Simulation summary

Compound; Symmetry; Case; Functional; Remark; Result
Cs2PtH3F3; #42; -; HSE06; -; calculated band gap 3.92 eV
D023 ZrAl3(100); #139; 8.0-Å-thick slab; LDA; doubtful: it includes the strain energy of another functional's geometry; surface energy 1.97 J/m²